[GGA-PBEsol] WTa4 in R-3m, -1.5% [11-20] uniaxial strain: density of electronic states g(E) within roughly 0.2 eV on either side of the Fermi level = 1.058 states/eV per atom, strain energy = 2.286 meV atom⁻¹, tension-positive uniaxial stress = -2.987 GPa
[LDA] GaHf2B6 in P6/mmm: density of electronic states g(E) within roughly 0.2 eV on either side of the Fermi level = 0.202 states/eV per atom
[rMS-RPBEl] NbRu2Al in Fm-3m: density of electronic states g(E) within roughly 0.2 eV on either side of the Fermi level = 0.055 states/eV per atom
[r2SCAN+SOC] VZr2Se3Te3 in P3m1: density of electronic states g(E) within roughly 0.2 eV on either side of the Fermi level = 0.368 states/eV per atom, largest atomic spin magnetic moment = 1.678 μ_B, magnitude of the largest atomic orbital magnetic moment = 0.071 μ_B
[LDA] W2Ta2CN3 in P3m1: density of electronic states g(E) within roughly 0.2 eV on either side of the Fermi level = 0.258 states/eV per atom
[r²SCAN] CuPdSc2 in P4/mmm: density of electronic states g(E) within roughly 0.2 eV on either side of the Fermi level = 0.700 states/eV per atom, average band velocity magnitude at EF = 5.279 10⁵ m/s, Drude plasma energy ħω_p averaged over directions = 5.929 eV, basal-plane Drude plasma energy ħω_p = 6.043 eV, intraband plasma energy for polarisation parallel to the c axis = 5.695 eV, bulk resistivity × MFP, directional mean = 8.358 10⁻¹⁶ Ω m²
[PBEsol+SOC] Ta2CrTiMn2 in C2/m: density of electronic states g(E) within roughly 0.2 eV on either side of the Fermi level = 0.982 states/eV per atom, largest atomic spin magnetic moment = 1.017 μ_B, magnitude of the largest atomic orbital magnetic moment = 0.007 μ_B
[LDA] NiGeO3 in R3c, using the NiSnO3 cell parameters: density of electronic states g(E) within roughly 0.2 eV on either side of the Fermi level = 0.178 states/eV per atom, spin polarisation of the electronic states near the Fermi level = 75.96 %, largest atomic spin magnetic moment = 1.510 μ_B
[WC] In5PtZr in P4/mmm: density of electronic states g(E) within roughly 0.2 eV on either side of the Fermi level = 0.464 states/eV per atom
[MS1] SrPtSn2Si in I4mm: density of electronic states g(E) within roughly 0.2 eV on either side of the Fermi level = 0.267 states/eV per atom
[GFN1-xTB (tight binding)] NbSi4C5 in I-4: density of electronic states g(E) within roughly 0.2 eV on either side of the Fermi level = 0.987 states/eV per atom, polycrystalline shear modulus in the Voigt-Reuss-Hill approximation = 85.16 GPa, Young's modulus (Voigt–Reuss–Hill average) = 221.0 GPa, elastic tensor component C11 = 272.6 GPa, elastic tensor component C12 = 126.9 GPa, elastic tensor component C13 = 145.5 GPa
[SOGGA] TaO in R-3m: density of electronic states g(E) within roughly 0.2 eV on either side of the Fermi level = 0.422 states/eV per atom, average band velocity magnitude at EF = 7.910 10⁵ m/s
[r2SCAN+SOC] Pt5Ta in Cmmm, 8 GPa: density of electronic states g(E) within roughly 0.2 eV on either side of the Fermi level = 0.667 states/eV per atom
[MS-PBEl] CoIrNb in P63/mmc: density of electronic states g(E) within roughly 0.2 eV on either side of the Fermi level = 0.735 states/eV per atom
[r²SCAN] SnAgNi2 in Cmcm: density of electronic states g(E) within roughly 0.2 eV on either side of the Fermi level = 0.526 states/eV per atom
[r2SCAN+D3(BJ)] ZrWIr6 in P-6m2: density of electronic states g(E) within roughly 0.2 eV on either side of the Fermi level = 0.391 states/eV per atom